Simulation summary

Compound & Space group & Case & Theory & Remark & Result \\
\hline
barium hexafluoronickelate(IV) & R$\bar{3}$m, rhombohedral & uniaxial strain ε = +2% along [1$\bar{1}$00] & DFT-PBEsol & - & static dielectric constant ε$_{0}$ 9.8 \\
PdIrGe & P4/nmm, tetragonal & - & DFT-PBEsol & - & ΔE$_{f}$ -0.25 eV atom⁻¹ \\
Ba$_{2}$ZrTaO$_{6}$ & Fm$\bar{3}$m, cubic & - & r²SCAN+rVV10 & - & ΔE$_{f}$ -3.49 eV atom⁻¹ \\
CaMgZn$_{2}$Al & I$\bar{4}$m2, tetragonal & biaxially strained by -1.5% in the (001) plane & SOGGA & - & volume 19.9 A^3/atom \\
HfFeIrIn & F$\bar{4}$3m, cubic & - & RPA@r²SCAN & - & ΔE$_{f}$ -0.45 eV atom⁻¹ \\
LaCo$_{2}$PbSi & I4mm, tetragonal & - & DFT-r2SCAN & - & ΔE$_{f}$ -0.31 eV atom⁻¹ \\
Ag2AlSn & P4/mmm & - & SCAN+rVV10 & doubtful & average electron speed at the Fermi level 11.34 10⁵ m/s \\
CdInAsS & R3m & -1.5% uniaxial strain along [0001] & B3PW91 & - & calculated energy gap 1.14 eV \\
ZrNbGe$_{2}$Sb$_{2}$ & P4mm, tetragonal & biaxially strained by -1% in the (001) plane & DFT-HSE06 & - & D(E) averaged from about 0.2 eV below to about 0.2 eV above E$_{F}$ 0.223 states/eV per atom; E(ε) − E(0) 3.281 meV per atom; mean in-plane stress (negative in compression) -2.679 GPa \\
MgLaScIn & F-43m & - & SG4 & - & bulk modulus B$_{0}$ 54 GPa \\
HfZrV$_{10}$ & C2/m, monoclinic & biaxially strained by +0.8% in the (001) plane & MACE-MPA-0 (machine-learned potential) & - & E(ε) − E(0) 0.876 meV per atom; mean in-plane stress (negative in compression) 1.173 GPa \\
InGaPAs & P3m1 & +1.6% biaxial strain in the (10-10) plane & GFN1-xTB (tight binding) & without LO-TO splitting & highest-frequency Γ mode without LO–TO splitting 363 cm^-1 \\
Zn2Ge2PAs3 & C2 & - & DFT-HSE06 & - & mean interatomic distance between germanium and its 4 nearest neighbouring atoms 2.415 angstrom \\
In5Al & C2/m & - & DFT-PBEsol & - & mean bond length between the Al site and its 12 nearest neighbours 3.239 angstrom \\
Au5SiSb & P4/mmm & - & DFT-HSE06 & doubtful: it includes the strain energy of another functional's geometry & ΔE$_{f}$ 0.05 eV atom⁻¹ \\
Tl$_{2}$BaSn$_{2}$Te$_{4}$ & C2/m, monoclinic & uniaxial strain ε = +3% along [010] & DFT-HSE06 & - & calculated energy gap 0.88 eV \\
MnAs$_{2}$ & Pnnm, orthorhombic & - & DFT-HSE06 & - & magnetic moment per atom 1.53 μB/atom \\
fergusonite yttrium tantalate & C2/c, monoclinic & uniaxial strain ε = +3% along [100] & PET-OMAD-S (machine-learned potential) & - & E(ε) − E(0) 5.866 meV per atom; σ$_{uniaxial}$ (tensile > 0) 4.769 GPa \\
Ge$_{7}$Si$_{3}$ & R3m, rhombohedral & biaxially strained by +0.8% in the (11$\bar{2}$0) plane & DFT-PBEsol & - & calculated energy gap 0.27 eV \\
trigonal Ni$_2$LaSrSb$_2$ & P$\bar{3}$m1, No. 164 & - & DFT-r2SCAN & - & volume 24.6 A^3/atom \\
PbSc$_{2}$RuO$_{6}$ & R3, rhombohedral & biaxially strained by +2% in the (0001) plane & DFT-r2SCAN & - & strain perpendicular to the (0001) plane -2.142 % \\
Ba$_{2}$SeH$_{2}$ & P$\bar{3}$m1, trigonal & P = 2 GPa & DFT-r2SCAN & without LO-TO splitting & highest-frequency Γ mode without LO–TO splitting 796 cm^-1 \\
LaNiBi & P63/mmc & - & DFT-PBEsol & - & D$_{calc}$ 9.340 g/cm3; mean NN distance 2.834 angstrom; lattice constant a 4.489 angstrom; unit-cell edge length c 8.283 angstrom; mean bond length between the Bi site and its 3 nearest neighbours 2.592 angstrom \\
In$_{2}$CN$_{2}$O$_{2}$ & P6$_{3}$/mmc, hexagonal & - & SevenNet-l3i5 (machine-learned potential) & without LO-TO splitting & highest-frequency Γ mode without LO–TO splitting 2216 cm^-1 \\